Simulation summary

According to r2SCAN ΔSCF, an In atom (neighbours O at 2.02, 2.06 and 2.06 Å; H at 1.79 Å; nearest metal Ga at 3.16 Å; 1.79 Å from the defect) at an O vacancy holding two H (charge 0; as two H on metals; the missing O was bonded to 1 In, 1 Ga and 2 Zn; nearest metals In at 1.9 Å, Zn at 2.4 Å, Zn at 2.4 Å, Ga at 2.7 Å and Zn at 3.4 Å) in amorphous In-Ga-Zn-O (In:Ga:Zn = 1:1:2) (remark: not checked against measurements; a learned potential made the glass; includes a lasting rearrangement of the glass) has a core-level In 3d binding-energy shift (relative to its element's mean in the defect-free film) of 0.59 eV.